According to PET-MAD-S 1.6 (machine-learned potential), PbCdSn2Se2S2 (space group C2/m, No. 12) (remark: doubtful: the cell and its end members may not have kept one structure) has an excess enthalpy over a mechanical mixture of C2/m PbCdSn2Se4 and C2/m PbCdSn2S4 of 3.390 meV/atom.